rev-vdW-DF2 run on CaMgPF [#129] finished: energy of formation = -2.1 eV per atom
HSE06+D3(BJ) run on CrIrTe [#63] finished: energy of formation = 0.1 eV per atom
PBEsol run on Cs2SO3 [#164] finished: energy of formation = -1.8 eV per atom [expt.: Cs2SO3 (phase not stated): formation enthalpy -1134.7 kJ/mol (single crystal, 298 K)]
SCAN+rVV10 run on Cs4NiO4 [#12] (remark: doubtful: it includes the strain energy of another functional's geometry) finished: energy of formation = -1.3 eV per atom
r2SCAN run on K2AgAuTe2 [#187] finished: energy of formation = -0.8 eV per atom
SevenNet-l3i5 (machine-learned potential) run on dilithium peroxide [#225] finished: energy of formation = -1.0 eV per atom [expt.: Li2O2 (P63/mmc): formation enthalpy -634.3 kJ/mol (298.15 K)]
PET-OMat-S (machine-learned potential) run on CoSi2 [P6/mmm] finished: energy of formation = 0.3 eV per atom [expt.: CoSi2 (Fm-3m): formation enthalpy -24.6 kcal/mol (298 K)]
RPA@r2SCAN run on InSbTe2 [#123] finished: energy of formation = -0.2 eV per atom
RPA@r2SCAN run on Cr3Sn [#223] finished: energy of formation = 0.1 eV per atom
r2SCAN run on Ti6CoNi [#187] finished: energy of formation = 0.0 eV per atom
HSE06 run on Mg4Sn3S7 [#44] (remark: doubtful: it includes the strain energy of another functional's geometry) finished: energy of formation = -1.0 eV per atom
PBEsol run on LaMn2SiN [Cmcm] finished: energy of formation = -0.8 eV per atom
HSE06 run on KBaSrO6At [#216] finished: energy of formation = -1.6 eV per atom
MACE-MPA-0 (machine-learned potential) run on PbLaZnNbO6 [#146] finished: energy of formation = -2.4 eV per atom
TPSS run on potassium dititanate [#12] finished: energy of formation = -2.7 eV per atom
WC run on CaAg6Sn2 [#123] finished: energy of formation = -0.1 eV per atom
r2SCAN run on UPdGa [#189] (remark: doubtful: it includes the strain energy of another functional's geometry) finished: energy of formation = -0.5 eV per atom
PBEsol run on vanadium digermanide [#62] finished: energy of formation = -0.2 eV per atom
HSE06 run on BaVF6 [#166] finished: energy of formation = -3.6 eV per atom
r2SCAN run on Al3NiRu [#156] finished: energy of formation = -0.6 eV per atom
PBEsol run on ordered MgGeSb0.5P0.5As [#1] finished: energy of formation = -0.2 eV per atom
r2SCAN run on Cu2CdSnSeTe3 [#40] finished: energy of formation = -0.3 eV per atom
PET-MAD-S 1.6 (machine-learned potential) run on TiRu8 [#139] finished: energy of formation = 0.0 eV per atom
PBEsol run on HfZr3Si2C6 [P3m1] finished: energy of formation = -0.1 eV per atom